rhombohedral Pb3SnTe4 (No. 166), (01-18) face by r²SCAN+rVV10 -> γ_surf 0.32 J m-2
orthorhombic BaRhSn (No. 62), (101) face by DFT-r2SCAN -> E_vac − EF 1.99 eV